Calculated properties

compound	symmetry	case	method	remark	result
amorphous In-Ga-Zn oxide (In:Ga:Zn = 4:1:1)	-	Ga atom (bonded to 4 O; 3.84 Å from the defect) at an O vacancy holding one H (charge +1; as H on metal; the missing O was bonded to 3 In and 1 Zn; nearest metals In at 2.0 Å, In at 2.2 Å, Zn at 2.3 Å, In at 2.4 Å and Zn at 3.2 Å)	r2SCAN meta-GGA	not checked against measurements; a learned potential made the glass; without the cell's charged background, about 0.2 eV higher per unit of positive charge; with the core hole its sign may differ	initial-state Ga 1s binding energy relative to the average for gallium in the defect-free film 0.28 eV; Ga 1s binding energy shift without final-state effects, relative to the same atom in the absence of the defect 0.06 eV
Rh	Fm-3m	free-standing 0.88 nm thick (111) film, 4 atomic layers, 300 K, current along [1-21]	RPBE on rescaled r²SCAN geometries	not checked against measurements	ballistic conductance per unit width at E − E_F = -0.2 eV 21.9 G₀/nm; ballistic conductance per unit width at E − E_F = -0.1 eV 21.4 G₀/nm; ballistic conductance per unit width at E − E_F = +0.1 eV 19.5 G₀/nm; ballistic conductance per unit width at E − E_F = +0.2 eV 19.5 G₀/nm
interstitial O2 in an amorphous In–Ga–Zn oxide with atomic ratio In:Ga:Zn = 3:1:2	-	cavity-adjacent site, triplet η¹-O2 on Zn when q = 0, r(Zn–O) = 2.45 Å, terminal O not metal-coordinated	HSE06 hybrid DFT	a learned potential made the glass; not checked against measurements, and a related check on crystals missed; one site in one model	(0/2-) defect level below the bottom of the conduction band 0.25 eV
Mg-doped tetragonal (P42/nmc) Hf0.5Zr0.5O2 with Mg on 6.25% of cation sites and compensating vacancies on 3.12% of O sites	-	film constrained in plane to the (111) net of the polar phase, biaxially strained by 0%, own lowest-energy orientation, alloy modeled by one Hf15Zr15Mg2O62 SQS	r2SCAN meta-GGA	the same calculation in r2SCAN+rVV10 missed its lab check; the tetragonal cell is distorted, and is tetragonal only on average	mean static dielectric constant at fixed strain 34.4; static ε^S_33 in the film frame, fourfold axis at ~55° to the film normal 33.8; lowest principal static κ at fixed strain 20.6; median principal value of the static relative permittivity tensor, constant strain 34.7; highest principal static relative permittivity at constant strain 47.9
Ta(NH2)Br2* → TaBr2* + NH2* on TaN(10-11) (ε phase, N-term.)	-	-	RPBE//rev-vdW-DF2	-	activation energy (E_a) relative to the adsorbed reactant state 0.66 eV
amorphous Si3N4 surface with 4.3 NH2 and 4.3 NH groups per nm²	-	Si atom (bonded to 4 Cl, and to N of the surface) of intact adsorbed SiCl4, θ = 0.86 nm⁻²	r²SCAN ΔSCF on r²SCAN+rVV10 geometries	not checked against measurements; one small patch, and a learned potential made the glass; the surface is metastable, as it has a lower form; a bond of the surface opens	Si 2p3/2 chemical shift referenced to the silicon atom bonded to 4 Cl in the free SiCl4 molecule -3.41 eV; initial-state component of the Si 2p3/2 binding energy shift with respect to Si coordinated by 4 Cl atoms in gaseous SiCl4 -2.15 eV; Si 2p3/2 BE shift due to final-state effects, referenced to Si with 4 bonded Cl neighbors in SiCl4 vapor -1.26 eV
o-Hf0.5Zr0.5O2(100) on a-SiO2	-	model's 3 O atoms bonded to one Hf and one Zr in the orthorhombic Hf0.5Zr0.5O2 in a stack	PBEsol on HSE06 geometries	atoms' shifts narrowly missed their lab check; one small model of the interface; the alloy is an ordered stand-in	mean initial-state O 1s binding-energy shift (relative to the mean line inside the orthorhombic Hf0.5Zr0.5O2) -0.64 eV; lowest initial-state O 1s binding-energy shift (relative to the mean line inside the orthorhombic Hf0.5Zr0.5O2) -0.73 eV; highest initial-state O 1s binding-energy shift (relative to the mean line inside the orthorhombic Hf0.5Zr0.5O2) -0.59 eV
Ru	P63/mmc	free-standing 0.23 nm thick (10-10) film, 2 atomic layers, both faces Ru-terminated and cut 0.78 Å above the next layer, 300 K, current along [1-210]	r2SCAN meta-GGA	not checked against measurements; the relaxation wasn't fully converged; magnetic here, unlike the bulk, perhaps spuriously	G_ball/W 6.09 G₀/nm; G_ballistic/A 2.01 ×10¹⁵ S/m²; ballistic conductance per unit area relative to bulk 1.38; σ/σ_bulk in the constant relaxation time approximation with τ = τ_bulk 1.36; majority-spin ballistic conductance fraction G_maj/(G_maj + G_min) 40 %
Al adatom on CsCl-structured ScAl(111) with Sc termination	-	bulk-truncated surface, most stable termination	RPBE	the same calculation in r2SCAN missed its lab check on pure metals' adatoms; this ideal face wouldn't be stable in equilibrium	migration activation energy 0.86 eV
Ag adatom on freestanding pristine h-BN monolayer, biaxially stretched by 6%	-	-	HSE06+rVV10 on r²SCAN+rVV10 geometries	the same calculation in r2SCAN+rVV10 missed its lab check	binding strength at the deepest site, measured from the isolated atom (positive if bound) 0.20 eV; saddle-point energy for permeation relative to the free atom 6.00 eV
gas-phase dissociative ionization e⁻ + ScCl2(OEt) → ScCl2⁺ + OEt + 2 e⁻	-	-	r²SCAN-D4//ωB97X-D3(BJ)	not checked against measurements; a structure keeps a stray imaginary mode	0 K thermochemical limit for the reaction 11.91 eV
gaseous GaMe2Cl	-	name: chlorodimethylgallium	binary-encounter-Bethe (BEB) theory on Hartree-Fock orbitals with an ωB97M-V threshold	not checked against measurements	Maxwellian EII rate coefficient at kT_e = 2 eV 2.3e-16 m³/s; Maxwellian EII rate coefficient at kT_e = 3 eV 2.1e-15 m³/s; Maxwellian EII rate coefficient at kT_e = 5 eV 1.5e-14 m³/s; Maxwellian EII rate coefficient at kT_e = 10 eV 8.1e-14 m³/s
breaking of the Si–O bond in the SiO2 model compound Si(OSiH3)F2-OSiH3 by the HO2⁻ ion (its O–O bond remaining unbroken) under aqueous conditions	-	associative attack at 1 molar etchant, with 3 more water molecules included explicitly	r²SCAN-D4/SMD//B3LYP-D4	this method missed its lab check	ΔG(separated reactants → reactant complex) at 25 °C 22.0 kJ/mol; ΔG(INT1, adduct) at 25 °C relative to separated reactants -33.9 kJ/mol; ΔG_TS2 relative to the free reactants (Si-O bond forming, T = 25 °C) -7.5 kJ/mol; relative free energy at 25 °C of the adduct formed as the second intermediate, with the sum of the isolated reactants set to zero -11.5 kJ/mol; ΔG(TS3, 3 H transfers) vs. separated reactants at 25 °C 11.9 kJ/mol; relative Gibbs energy of intermediate 3 (adduct, 25 °C, separated reactants = 0) 6.5 kJ/mol
SiCl3OC(CH3)(CHC(CH3)(O))(ads) → SiCl2OC(CH3)(CHC(CH3)(O))(ads) + Cl(ads) on CoSi(100) (Co/Si-terminated)	-	-	optB88-vdW//rev-vdW-DF2	the same calculation in rev-vdW-DF2 missed its lab check; a lower, chelated state may have been missed	activation energy (E_a) relative to the adsorbed reactant state 0.70 eV
freestanding (010)-oriented monoclinic HfO2 (P21/c) thin film with a thickness of 6 cation layers	-	+3% in-plane biaxial strain, unpassivated	r²SCAN+rVV10	not checked against measurements; the k-mesh can miss a band edge	electron affinity E_vac − E_C (bulk E_C, avg. of both faces) 3.58 eV
hydroxylated α-Al2O3(0001) termination with 15.3 μ-OH/nm²	-	surface O atom (bonded to H and 2 Al, and to Al of the adsorbate; donating 2 H bonds to O; level with the adsorbate-free surface's top heavy atom; one of 2 alike) beside the adsorbed product of the step O-AlMe(OiPr)* + H2O → O-Al(OH)(OiPr)* + CH4 (earlier: AlMe2(OiPr) monomer binds at O-H and loses Me as CH4), θ = 0.73 nm⁻²	r²SCAN ΔSCF on r²SCAN+rVV10 geometries	its lab check passed, but had no case like this; the product may have lower forms	BE(O 1s) relative to E_vac of the surface prior to adsorption (single-line experimental calibration) 535.94 eV; O 1s CLS relative to the substrate component 1.70 eV; O 1s core-level shift excluding final-state screening, relative to the same line of the substrate 1.02 eV; final-state contribution to the O 1s core-level shift relative to the substrate peak 0.68 eV